DFT results

Compound, Case, Theory, Remark, Isotropic ¹¹⁹Sn hyperfine coupling a [MHz], Axial ¹¹⁹Sn hyperfine coupling b (A∥ = a + 2b) [MHz]
rutile SnO2, "complex formed by substitutional Nb on the Sn site and substitutional Al on the Sn site (Nb_Sn–Al_Sn), charge +1, spin 1/2, about Cs symmetry, nucleus: Sn with 6 O at 2.01 to 2.22 Å, 2.22 Å from the atom with the most spin", DD-PBE0 on HSE06 geometries, the isotropic part lacks core polarization, 92.0, 4.65